DFT results

[HSE06 on r2SCAN geometries] amorphous InGaZnO4 generated with a cooling rate of 270 K/ps, Ga atom (bonded to 5 O; to 4 O without the defect; 2.69 Å from the defect) at an O vacancy (charge 0; the missing O was bonded to 1 Ga and 2 Zn; nearest metals Ga at 1.5 Å, Zn at 1.7 Å, Zn at 1.9 Å, Ga at 2.7 Å and Ga at 2.7 Å) (remark: such values missed their lab check; a learned potential made the glass; includes a lasting rearrangement of the glass): quadrupole coupling C_Q of ⁷¹Ga = -26.3 MHz